1. orthorhombic InGa$_{2}$N$_{3}$ (Cmc2$_{1}$, No. 36): strained cells' levels (r2SCAN, without spin-orbit coupling) electron DP constant 4.9 eV
2. monoclinic Ca$_{2}$W$_{3}$O$_{8}$ (Cm, No. 8): strained cells' levels (r2SCAN, without spin-orbit coupling) electron DP constant 0.8 eV